Calculated properties

Within CHGNet 0.3.0+D3(BJ) (machine-learned potential), Ba2CaWS6 in I4/m (+3% biaxial strain in the (100) plane) is found to have a volume per atom of 24.8 Å³ per atom. Si8C5Ge3 in Pm (at 20 GPa) was studied in DFT (PBEsol), where its volume per atom equals 11.9 Å³ per atom.